Ag3Sn4 in R-3m, No. 166 | HSE06 | energy of formation 0.10 eV/atom
cubic Laves phase NbCo2, (001) biaxial strain, ε∥ = +3%, ε⊥ = 0 | HSE06 | density of states within about 0.2 eV of the Fermi level 0.886 states/eV per atom | energy relative to the unstrained cell 36.42 meV/atom | mean in-plane stress, positive in tension 14.85 GPa
Pb4CdS3Se2 in I4mm, No. 107 | MS0 | mean electron mass 0.20 m_e
MgY2Ag in Fm-3m, No. 225 | GGA-PBEsol | density of states within about 0.2 eV of the Fermi level 1.184 states/eV per atom | mean Fermi velocity 2.586 10⁵ m/s | shear modulus (Hill average) 22.34 GPa | Young's modulus (Hill average) 59.24 GPa | elastic constant C11 73.44 GPa | elastic constant C12 48.44 GPa
Co3NiSi2 in P-4m2, No. 115 | r²SCAN | density of states within about 0.4 eV of the Fermi level 0.957 states/eV per atom | highest zone-centre vibration of the computed cell 432.6 cm⁻¹
BeZn3Te2S2 in C2, No. 5 | HSE06 | computed band gap 2.98 eV
AgCuAl6 in Fm-3m, No. 225 | GGA-PBEsol | volume 15.6 Å³/atom
CaAu2AgZn2 in P-3m1, No. 164, -2% biaxial strain parallel to (0001) | r²SCAN | volume 18.9 Å³/atom
InSiP in R3m, No. 160 | PET-MAD-S 1.6 (machine-learned potential) | shear modulus (Hill average) 37.12 GPa | Young's modulus (Hill average) 94.70 GPa | elastic constant C11 120.2 GPa | elastic constant C12 48.74 GPa | elastic constant C13 35.69 GPa | elastic constant C33 153.2 GPa
CaAgZn2 in R3m, No. 160 | r²SCAN+SOC | energy of formation -0.21 eV/atom
NO2 in Im-3, at 4 GPa | DD-RSH-CAM | computed smallest direct gap 7.240 eV
RbKMgO2 in I4mm, No. 107 | LDA | energy of formation -1.66 eV/atom
YAlCO in P63mc | PET-MAD-S 1.6 (machine-learned potential) | volume 13.4 Å³/atom
IrRh7 in Fm-3m | optB86b-vdW | energy of formation -0.01 eV/atom
Rb3K2I5 in Immm, No. 71 | GGA-PBEsol | volume 44.5 Å³/atom
SrAg2Y in Fm-3m, No. 225 | rMS-RPBEl | density of states within about 0.2 eV of the Fermi level 0.757 states/eV per atom | mean Fermi velocity 5.521 10⁵ m/s